r²SCAN+rVV10 predicts that rutile TiO2 with 2 In for Ti and 2 Sb for Ti in 8 formula units (lowest arrangement found, stress-free, space group C2/m) (remark: not checked against measurements) has a calculated band gap of 2.22 eV. HSE06 on r²SCAN+rVV10 geometries predicts that P21/c monoclinic Hf0.5Zr0.5O2 with 12.5% La and 6.25% Si cation-site substitution and 3.12% compensating O-site vacancies (stress-free, one quasi-random Hf13Zr13La4Si2O62 cell) (remark: not checked against measurements) has a calculated band gap (counting any defect levels) of 5.40 eV.